Simulation summary

r²SCAN+rVV10 run on Ba2P7Br(100) surface [No. 11], top layer Br, then Ba and 2 P, from the bulk band edges finished: VBM depth below vacuum = 5.13 eV
DFT (r2SCAN) run on Zr9S2 [I41/amd], neutral Zr vacancy, site 16h at 0 0.1 0.3, Zr-rich finished: E_f (unrelaxed) = 2.93 eV, change in net magnetic moment = 0.0 μ_B
hybrid DFT (HSE06) run on CsSH(211) surface [No. 87], top layer H, then Cs2S2, H and H, from the bulk band edges finished: electron affinity = 0.46 eV
DFT (r2SCAN) run on LaZrNi2Ge2(10-11) surface [No. 164], top layer Ni, then Ge finished: work function φ = 3.61 eV
hybrid DFT (HSE06) run on C14H16N2O8Zn [P-1], (110) surface, ending in H over 2 H, H (out of 3 H) and C, from the bulk band edges finished: VBM depth below vacuum = 5.78 eV
PBE0 run on quartz (SiO2) [No. 154], vacant O site paired with a C substitutional on Si finished: E_bind ((C_{Si}–Va_{O})^{-} formed from C_{Si}^{0} + Va_{O}^{-}, positive = bound) = 1.71 eV
hybrid DFT (HSE06) run on mawsonite Cu6Fe2SnS8(110) surface, top layer a half layer of Cu, then 2 S, from the bulk band edges finished: electron affinity = 4.83 eV
hybrid DFT (HSE06) run on wurtzite GaN [P63mc], C on N's site next to Mn on Ga's site (remark: shallow levels aren't counted) finished: most positive stable charge state = 1 e, most negative stable charge state = -2 e
DFT (r2SCAN) run on Sc8C2N3(110) surface [No. 12], top layer 2 Sc, then CN finished: specific surface energy = 1.71 J/m2
DFT (r2SCAN) run on Ta4Rh5(110) surface [No. 139], top layer a half layer of Rh, then 2 Ta finished: specific surface energy = 2.72 J/m2
r²SCAN+rVV10 run on CH3N5OZn [Pbcm] finished: exfoliation energy = 30.3 meV Å⁻², E_exfoliation = 46 meV atom⁻¹, ionisation energy I of the free-standing layer = 5.16 eV, E_vac − E_CBM (monolayer) = 1.17 eV
DFT (r2SCAN) run on Ca2PN3(001) surface [No. 64], top layer N, then Ca finished: isotropic part of the surface stress tensor (positive for tension) = 1.7 N/m